DFT results

compound  space group  system  functional  remark  result
ZrNbW2N4  P-6m2  -  DFT-PBEsol  -  incompressibility 339 GPa
Y2InN  Cmcm  (001) surface, 7.2 Å film  HSEsol  -  vacuum work function 3.0 eV
Ba4GeBr4  C2/m  -  DFT-PBEsol  -  Debye temperature from elastic constants 125.6 K
YLu5Ru4Ni2  I4/mmm  -  DFT-HSE06  -  average volume per atom 18 Å^3/atom
Ga2Se2Te  I41md  substitutional Cd impurity at the Ga site (Cd_Ga), 1 in every 12 substituted  DFT-r2SCAN  -  substitutional energy 1.0 eV
ZnRhF6  R-3  (10-10) surface, 7.2 Å film  DFT-r2SCAN  -  surface energy γ 0.8 J m⁻²
In2SnS(110) slab  I-42d  6.6 Å thick film  HSE03+SOC  -  computed lowest direct bandgap 0.569 eV
Mg3HfNi4(110) slab  P4/mmm  4.3 Å thick film  HISS  doubtful: it includes the strain energy of another functional's geometry  surface energy γ 1.3 J m⁻²
CaBi2S4  R-3m  -  HSE06+D3  -  computed lowest direct bandgap 1.999 eV
CaTi2O4-type FeCr2O4  -  -  DFT-r2SCAN  -  near-Fermi-level density of states (DOS, window half-width ≈ 0.4 eV) 0.209 states/eV per atom; largest local spin magnetic moment μ_spin 3.583 μ_B
Tl2ZrBr6  R-3  substitutional Nb impurity at the Zr site (Nb_Zr), 1 in every 4 substituted  Hartree-Fock  -  computed highest occupied to lowest unoccupied eigenvalue gap 9.146 eV
Bi4S5Se  C2/m  (010) surface, 6.1 Å film  HSE12s  -  ionization potential 5.7 eV
Y5NiPb3  P63/mcm  neutral Pb-on-Y antisite (8-fold site), 36-atom cell  DFT-r2SCAN  -  near-Fermi-level density of states (DOS, window half-width ≈ 0.4 eV) 0.607 states/eV per atom
In2Al4As3Sb3  P1  Sn substituting for As (next to 3 Al and 1 In), 1 in 6  DFT-r2SCAN  -  a 4.317 angstrom; lattice parameter b 7.418 angstrom; c-axis length 11.47 angstrom; ⟨dNN⟩ (dopant site, 4-fold coordination) 2.688 angstrom; change in average atomic volume 2.039 %
RbScO2(110) slab  I-42d  10.5 Å thick film  HISS  -  computed lowest direct bandgap 4.590 eV
Ti2GeO6  P42/mnm  -  r2SCAN+D3(BJ)  -  computed width of the largest electronic gap close to EF 1.759 eV; computed highest occupied to lowest unoccupied eigenvalue gap 1.759 eV
TiCo2Al2  R3m  -  mBEEF  -  computed band-gap energy 0.0 eV
CdZn4S3Se2(100) slab  I-4m2  3.9 Å thick film  DFT-r2SCAN  -  conduction band minimum below the vacuum level 3.2 eV
YAu2In(11-20) slab  P63/mmc  9.4 Å thick film  DFT-PBEsol  -  vacuum work function 4.1 eV
MgTi2C  R-3m  (11-20) surface, 7.7 Å film  DFT-r2SCAN  -  near-Fermi-level density of states (DOS, window half-width ≈ 0.2 eV) 0.883 states/eV per atom
LaNiGeN  P4/nmm  (100) surface, 3.8 Å film  DFT-r2SCAN  -  surface energy γ 1.2 J m⁻²
Fr2MnCl4  I4/mmm  substitutional O impurity at the Cl site (O_Cl) (next to 2 Mn), 1 in every 16 substituted  DFT-r2SCAN  -  total spin magnetic moment of the cell 1 μ_B; largest local spin magnetic moment μ_spin 4.475 μ_B
CdZn7S8  Pm  substitutional P impurity at the S site (P_S) (site 6 of 8), 1 in every 16 substituted  MS-PBEl  doubtful: it includes the strain energy of another functional's geometry  substitutional energy 2.2 eV
corundum-type Ga2O3(0001) slab  -  9.0 Å thick film  DFT-r2SCAN  -  surface energy γ 1.3 J m⁻²